Simulation summary

the reaction Ru(PF3)5(g) + 15 chd(g) → Ru(s) + 15 C6H6(g) + 5 PH3(g) + 15 HF(g), chd: 1,3-cyclohexadiene
functional: ωB97M-V with measured sublimation enthalpies
remark: this method missed its lab check
ΔH_rxn(298 K): 6.02 eV